Calculated properties

Compound	Space group	Case	Functional	Bulk modulus [GPa]
HfAg3S4	P-43m	-	vdW-DF2	20
In3Ga2AlSb6	P-4m2	-	DFT-PBEsol	46
TeO3	R-3c	at p = 4 GPa	DFT-r2SCAN	135
Ba6Sr2MgCa3	Imm2	-	PET-OMAD-S (machine-learned potential)	10
Sc2SbSe	P-6m2	-	DFT-PBEsol	77
ZnZrO3	R-3	-	PET-OMat-S (machine-learned potential)	148
BaSr2SnN	P4/mmm	-	MACE-MPA-0 (machine-learned potential)	32
Hf4CuZnN2	P-6m2	-	DFT-PBEsol	159